{"compound": "tetragonal Fe-Pt-In compound FePt2In", "space_group": "P4/mmm, No. 123", "method": "r2SCAN", "remark": "not the ground state", "formation energy [eV per atom]": -0.35}
{"compound": "Rb3I2Cl", "space_group": "Cmcm", "method": "r2SCAN", "formation energy [eV per atom]": -1.93}
{"compound": "tetragonal barium indium selenide BaIn2Se4", "space_group": "I422, No. 97", "method": "r²SCAN+SOC", "formation energy [eV per atom]": -1.24}
{"compound": "cubic magnesium cadmium selenide MgCd3Se4", "space_group": "P-43m, No. 215", "method": "LDA", "remark": "doubtful: it includes the strain energy of another functional's geometry", "formation energy [eV per atom]": -0.69}
{"compound": "Sc6Bi2SbS3", "space_group": "C2/m", "method": "HSE06", "formation energy [eV per atom]": -1.42}
{"compound": "tetragonal Ru-Pt-Al compound RuPtAl2", "space_group": "P4/mmm, No. 123", "method": "PBEsol", "formation energy [eV per atom]": -0.93}
{"compound": "tetragonal V-Ta-W compound VTa2W3", "space_group": "P4/mmm, No. 123", "method": "r²SCAN+SOC", "formation energy [eV per atom]": -0.06}
{"compound": "orthorhombic Ru-Zn-Al compound Ru3ZnAl4", "space_group": "Pmmm, No. 47", "method": "HSE06", "remark": "doubtful: it includes the strain energy of another functional's geometry", "formation energy [eV per atom]": -0.74}